According to r2SCAN meta-GGA, the (001) facet of orthorhombic ZrSi2 (zirconium disilicide) (Cmcm) (9.1 Å film) has a WF of 4.4 eV. In the lab, ZrSi2 (Cmcm) shows a work function of 3.8 eV (298 K).
At the DFT (PBEsol) level, PtAu (R-3m) shows an average DOS within approximately ±0.4 eV of the Fermi level of 0.674 states/eV per atom.
At the DFT (PBE) level, a neutral Sb vacancy (3-fold site) in a sheet of Sb2Se3 (30-atom cell, Se-rich) shows a formation energy E_f of 1.5 eV.
According to optB88-vdW, a substitutional Ge impurity at the As site in tetragonal TaAs (tantalum monoarsenide) (I4_1md) (1 in 18) (remark: doubtful: it includes the strain energy of another functional's geometry) has a substitutional energy of 0.9 eV.
At the PET-OMat-S (machine-learned potential) level, O1-lithium titanium disulfide(10-10) (14.7 Å film) shows an E_surf of 0.5 J/m^2.
At the r2SCAN+D3(BJ) level, orthorhombic VOCl (vanadium oxymonochloride) (Pmmn) shows a magnetization M of 0.7 μB/atom.
At the PBE+D3(BJ) level, monoclinic InGaSe2 (Pm) shows a cell volume per atom of 27 A^3/atom.
According to DFT (PBEsol), hexagonal TiMoN2 (P-6m2) has a lowest optical phonon frequency at Γ (imaginary shown as negative) of 183.2 cm^-1.
According to optB88-vdW, a substitutional Ge impurity at the As site in tetragonal Cu4SbAs (P4mm) (1 in 4) has an average DOS within approximately ±0.4 eV of the Fermi level of 0.312 states/eV per atom.
At the revPBE level, wurtzite gallium(III) antimonide(11-20) (4.4 Å film) shows an ionization energy of 5.0 eV. In experiments on GaSb (F-43m), the ionisation energy is 4.76 eV.
According to PET-OMAD-S (machine-learned potential), hexagonal HfZrN2(11-20) (P-6m2) (7.9 Å film) has an E_surf of 2.5 J/m^2.
At the HSE06 hybrid DFT level, cubic Ba3SrS4 (Pm-3m) (remark: doubtful: it includes the strain energy of another functional's geometry) shows a formation energy referenced to the Fm-3m phases of SrS and BaS of 27.40 meV/atom.
According to DFT (PBE), monoclinic ScGaO3(100) (C2/m) (19.0 Å film) has an E_surf of 0.5 J/m^2.
At the r2SCAN meta-GGA level, monoclinic Cd2InGa3S8 (C2) shows a mean interatomic distance between indium and its 4 nearest neighbouring atoms of 2.512 Å and a mean interatomic distance between gallium and its 4 nearest neighbouring atoms of 2.300 Å.
According to PET-OMat-S (machine-learned potential), orthorhombic TiGeSi (Fdd2) has a ΔHf of -0.5 eV atom⁻¹.
At the r2SCAN+rVV10 level, a free-standing 2D crystal of monoclinic W2S3Se (Pm) (2 layers) shows a harmonic average of the effective mass of holes over crystal directions of 1.017 m0.
At the DFT (PBEsol) level, a neutral Al antisite on the vanadium site in rhombohedral TiVAl2O6 (R-3) (40-atom cell) shows an average displacement of first-nearest-neighbor atoms away from the defect site of -0.094 Å and a maximum displacement of a host atom from its unrelaxed position of 0.094 Å.
At the DFT (PBE) level, monoclinic Ga4AlP4N (Cm) shows a cell volume per atom of 19 A^3/atom.
According to DFT (PBE), tetragonal Fe7Co4Ni3 (P4/mmm) has an a-axis length of 2.697 Å and a cell length c of 22.16 Å.
According to MACE-MPA-0 (machine-learned potential), Cd3SSe2 (R3) has a ΔHf of -0.6 eV atom⁻¹.
According to B3LYP, the (001) facet of wulfenite (lead molybdenum oxide) (6.0 Å film) has an electron affinity χ of 3.5 eV.
At the revPBE+D3(BJ) level, the (11-20) surface of In4GaAs2Sb3 (R3m) (9.0 Å film) shows an electron affinity χ of 3.9 eV.
At the DFT-LDA level, Na4FeO4 (P-1) shows a calculated max. energy gap near EF of 0.473 eV and a calculated E_gap (HOMO-LUMO) of 0.473 eV.
At the SevenNet-0 (machine-learned potential) level, a substitutional Ru impurity at the Ni site (site 1 of 2) in orthorhombic CoNi3Si8 (Cmmm) (1 in 6) shows a substitutional energy of -0.2 eV.